Calculated properties

[rev-vdW-DF2//r²SCAN+rVV10] GaF₃(01-12) plus one GaF₃ unit, reaction Ga(C2H5)* + 2 F* → GaF2(C2H5)(g) at the added Ga atom (originally bonded to 6 F), 2.01 nm² cell (remark: not checked against measurements): desorption energy of the etch product = 2.33 eV